- Sn impurity in a Σ13 [001](510) symmetric tilt boundary of BCC Mo, replacing Mo, 3.95 solute atoms per nm²: LAK + Landauer transport (remark: the same calculation in r2SCAN missed its lab check on pure metals' clean boundaries; may not be converged) increase in resistance-area product over the clean boundary 0.416 fΩ m², ASR (area-specific resistance) 1.04 fΩ m², mean electron reflection probability 55.4 %, Landauer conductance per unit cross-sectional area 0.5325 ×10¹⁵ S/m²
- Ag at the Σ11 (113) symmetric tilt boundary about [1-10] in fcc Cu, replacing Cu, 4.72 solute atoms per nm²: LAK + Landauer transport (remark: the same calculation in r2SCAN missed its lab check on pure metals' clean boundaries; may not be converged) increase in resistance-area product over the clean boundary 0.0215 fΩ m², ASR (area-specific resistance) 0.0886 fΩ m², mean electron reflection probability 9.11 %, Landauer conductance per unit cross-sectional area 1.029 ×10¹⁵ S/m²